Computed values

[PBEsol] CuInSn (P6_3mc, no. 186): (ρλ)_c = 9.436 10⁻¹⁶ Ω m²